Computed values

At the PBEsol+SOC level, substitutional iron (6-fold site) in alpha-rhombohedral B (on 1 of 48 sublattice sites) shows a total spin magnetic moment of the cell of 1 Bohr magnetons, a largest local spin magnetic moment μ_spin of 0.635 Bohr magnetons and a maximum on-site orbital magnetic moment (absolute value) of 0.007 Bohr magnetons.
According to GGA-PBEsol, a gold-for-palladium substitution in Sc4PdNi3 (space group #166) (on 1 of 4 sublattice sites) has a substitution energy of 0.22 eV.
At the RS-DDH+SOC level, Ag2S2O7 (space group #2) shows a calculated largest E_g near the Fermi energy of 5.485 eV and a calculated energy gap between occupied and unoccupied states of 5.485 eV.
At the HSE level, Co5Ga4Al (space group #123) shows a D(E) averaged from about 0.2 eV below to about 0.2 eV above E_F of 0.251 states/eV per atom.
According to r²SCAN, a neutral Sb interstitial in RbSbS2 (space group P-1) (32-atom cell) has a calculated largest E_g near the Fermi energy of 1.203 eV and a calculated energy gap between occupied and unoccupied states of 0.000 eV.
At the HSE level, the (001) surface plane of RbTiSe2 (space group #15) (thickness t = 11.0 Å) shows a calculated electronic band gap of 1.04 eV.
At the r²SCAN level, Fe4Pt3Ni5 (space group P4/mmm) shows a D(E) averaged from about 0.4 eV below to about 0.4 eV above E_F of 0.786 states/eV per atom, a spin polarization around the Fermi energy of -64.01 % and a largest local spin magnetic moment μ_spin of 3.136 Bohr magnetons.
At the r²SCAN level, a neutral carbon monovacancy in Ta3NbC2N2 (space group #187) (32-atom cell, μ_i = μ_i(pure element)) shows a formation energy E_f of 1.49 eV.